First-principles data

phosphorus substituting for aluminum at the Σ9 (221)[1-10] symmetric tilt grain boundary in CsCl-type RuAl, X_Al substitutional at the GB, distance to GB plane 1.7 Å, one X atom per 0.80 nm² | r2SCAN (remark: not checked against measurements) | solute binding energy relative to a substitutional site in bulk RuAl, negative if bound: 0.35 eV
vacant O site near the interface of (001)-oriented monoclinic HfO2 on amorphous SiO2, 5.9 Å into the monoclinic HfO2 from interface 1, total charge 0, reaction: among the atoms of the O vacancy + H2, a step that breaks Hf-H, Hf-H and Hf-H and forms Hf-H and Hf-H | RPBE (remark: one path at one site in one model; a more direct path may be much lower; not checked against measurements) | ETS − EIS: 0.16 eV | reverse barrier: 0.11 eV
quartz (O2Si) (P3221, No. 154), arsenic at the silicon position adjacent to fluorine at the oxygen position, charge -1, spin 1/2, about C1 symmetry, nucleus: Si with 4 O at 1.60 to 1.63 Å, 3.0 Å from the atom with the most spin | PBEsol on HSE06 geometries (remark: this charge is never the stable one; the isotropic part lacks core polarization) | ²⁹Si a_iso: -12.5 MHz | anisotropic HF interaction constant b for ²⁹Si (defined by A∥ = a + 2b): -1.14 MHz
interstitial O in a non-crystalline In-Ga-Zn mixed oxide (In:Ga:Zn = 2:3:1 by moles of metal), site geometry at q = 0: peroxide, O(1)–Ga 1.97 Å, O(1)–In 2.33, 2.58 Å, O(2)–In 2.29, 2.43 Å, EF = EC, ½O2 reference | DD-PBE0 (remark: a learned potential made the glass; not checked against measurements, and a related check on crystals missed; a single hole may be bound too weakly; one site in one model) | charged-state formation energy (q = -1): -0.40 eV
amorphous HfO2 with 6.7 OH/nm², reaction O-H* + Hf(MeCp)2Me2 → O-Hf(MeCp)2Me* + CH4 (Hf(MeCp)2Me2 = dimethylbis(methylcyclopentadienyl)hafnium) at a full inhibitor layer of (dimethylamino)trimethylsilane (bound by SiMe3(NMe2) + H* → SiC3H9* + C2H7N; 2.5 per nm²), 1.19 nm² supercell, gas pressure 10 Pa | transition-state theory on rev-vdW-DF2//r2SCAN+rVV10 (remark: not checked against measurements; a surface atom is drawn up, over an unknown barrier; an unconfirmed saddle; one patch of a glass that a learned potential made; with estimated vibrations) | Arrhenius activation energy for reaction from the adsorbed state (250 °C): 2.27 eV | log10[k(250 °C)/s⁻¹] for the adsorbed precursor state reacting: -10.6 | log kb (base 10, backward reaction, s⁻¹) at 250 °C: -15.3 | log10 of the reactive sticking probability at 250 °C: -23.7
MoSi2, step along [1-11] on the (110) surface, C11b structure, unreconstructed, one layer high, from the vicinal (3 2 -1) surface with terraces 9.8 Å wide, third lowest-energy edge termination in PBEsol at midway chemical potentials, whose least coordinated atom is Mo with 5 neighbours, with 1 fewer Si atom per period than the crystal and its terraces would have | RPBE on rescaled PBEsol geometries (remark: the same calculation in r2SCAN+rVV10 missed its lab check) | formation energy per step period at the center of the chemical potential range bounded by the pure elements: 1332 meV | step energy per unit length at chemical potentials midway between the pure-element limits: 292.0 meV/Å | molybdenum-rich step-edge formation energy per repeat (μ_Mo at its pure-element value): 982 meV | silicon-rich step-edge formation energy per repeat (μ_Si at its pure-element value): 1681 meV
planar-constrained hexagonal h-Ga0.75Sc0.25N with 12.5% of the cations replaced by B, fully relaxed, single Ga30Sc12B6N48 SQS | r2SCAN+rVV10 | Ga effective coordination number: 3.6 | mean Ga bond length: 1.952 Å | B effective coordination number: 2.7 | mean B bond length: 1.464 Å | Sc effective coordination number: 4.3 | mean Sc bond length: 2.104 Å
O vacancy with 2 added F atoms near the amorphous Al2O3/amorphous InGaZnO4 interface, z = 5.1 Å into amorphous Al2O3, with z = 0 at interface 2 | HSE06 (remark: one site in one model) | net magnetic moment (spin only) in charge state 0: 0.00 μB
electron-impact cracking of SF3Cl gas to SF3⁺ + Cl + 2e⁻ | ωB97M-V//ωB97X-D3(BJ) (remark: not checked against measurements) | 0 K thermochemical threshold energy: 10.67 eV
amorphous In-Ga-Zn oxide (In:Ga:Zn = 4:2:3), O atom (neighbours Zn at 1.88 Å (which has 4 O), In at 2.12 Å (6 O), In at 2.17 Å (6 O), In at 2.60 Å (5 O); 2.65 Å from the defect) at interstitial H (charge -1; as H on metal; nearest metals In at 1.9 Å, In at 1.9 Å, Zn at 3.5 Å, Zn at 3.5 Å and In at 3.6 Å) | r2SCAN (remark: such values missed their lab check; a learned potential made the glass; usually not the lowest form at this charge; includes a lasting rearrangement of the glass) | ¹⁷O quadrupolar coupling constant C_Q: -2.09 MHz | EFG tensor asymmetry: 0.44
amorphous InGaZnO4, O atom (bonded to 3 Ga and 1 Zn at 1.91 to 2.06 Å), defect-free, quenched sample 2 | r2SCAN (remark: such values missed their lab check; a learned potential made the glass) | ¹⁷O quadrupolar coupling constant C_Q: -2.86 MHz | EFG tensor asymmetry: 0.75
thermal RhAl ALD (substrate: Al/Rh-terminated RhAl(110), first pulse: Rh(CH2CHCH2)(CO)2, second pulse: Al(CH3CH(CH2)CH3)3), doses: 10 Pa for 2 s then 100 Pa for 10 s, with 5 s purges | a mean-field microkinetic model on RPBE//rev-vdW-DF2 (worse than guessing on published processes) (remark: this model missed its lab check; the model has no sink for the precursor's carbon, so any that stays limits growth; unlimited, CVD-like growth from an endless supply of gas, off the film's composition, with solid C favoured) | net growth per cycle (GPC) of Al at 300 °C: 0.00 atoms/nm² | net growth per cycle (GPC) of Rh at 300 °C: 140 atoms/nm² | net growth per cycle (GPC) of Al at 400 °C: 0.00 atoms/nm² | net growth per cycle (GPC) of Rh at 400 °C: 1300 atoms/nm²
antiparallel bilayer of PtS2 on HfS2 with its upper layer shifted 5/12 of the cell's long diagonal from AbC CbA stacking, sites lettered from the bottom, anions in capitals, strained to a common lattice, AbC AcB is at 1/3 | r2SCAN+rVV10 (remark: not checked against measurements) | relative stacking energy (AbC AcB set to zero): 10.04 meV per unit cell | interlayer distance between facing atomic planes: 3.079 Å | dipole potential step (upper vacuum relative to lower vacuum): -36.7 mV
NTa2 (P-31m, No. 162), ruthenium at the tantalum position, rich limits from the elemental reference phases or the onset of spontaneous vacancy formation, neglecting secondary compound phases | RPBE on r2SCAN geometries (remark: not checked against measurements) | E_sol(Ru), Ta-rich, μ_Ru = E_bulk(Ru): 2.07 eV | E_sol(Ru), N-rich, μ_Ru = E_bulk(Ru): 0.90 eV
gaseous NiCl2(NMe3) | r2SCAN-D4//PBE0-D3(BJ) | energy of the broken-symmetry singlet relative to the triplet: 43.5 kJ mol⁻¹
free-standing (011) slab of polar orthorhombic (Pca21) ZrO2 with 8 cation layers, c-axis polarization, 5 H2O added to each side of the slab, in-plane cell area 38 Å² | r2SCAN+rVV10 (remark: not checked against measurements) | mean Bader charge of the cations in cation layer 1 from the face the polarization points toward: 2.69 e | mean Bader charge of the cations in cation layer 2 from the face the polarization points toward: 2.69 e | mean Bader charge of the cations in cation layer 3 from the face the polarization points toward: 2.68 e | mean Bader charge of the cations in cation layer 4 from the face the polarization points toward: 2.68 e | mean Bader charge of the cations in cation layer 5 from the face the polarization points toward: 2.68 e | mean Bader charge of the cations in cation layer 6 from the face the polarization points toward: 2.68 e